First-principles data

TaV5Se4 (Cmmm)
functional: r2SCAN+rVV10
mean interatomic distance between vanadium and its 10 nearest neighbouring atoms: 2.709 Å